Si on Ga's site with added H near the interface of Al2O3 on cation-terminated In0.5Ga0.5As(001), 3.7 Å into the In0.5Ga0.5As from interface 1, the upper cation-terminated (001) face of In0.5Ga0.5As against Al2O3 by HISS (remark: one site in one model; one charge is only metastable; the passivant doesn't stay bonded at the defect; includes a wider rearrangement of the stack; the same calculation in HSE06 missed its lab check) => transition level above valence band of In0.5Ga0.5As (+2/+1) 1.06 eV